Computed values

MACE-MPA-0 (machine-learned potential) gives Mg4Zn3O7 (R-3m) (R-3m order with 14% unlike pairs) a configurational energy relative to the ordered R3̄m structure containing 43% unlike pairs of 2.006 meV atom⁻¹. LDA predicts that Pb4Sn3Se7 (R-3m) (R-3m order with 14% unlike pairs) has a configurational energy relative to the ordered R3̄m structure containing 43% unlike pairs of -1.176 meV atom⁻¹.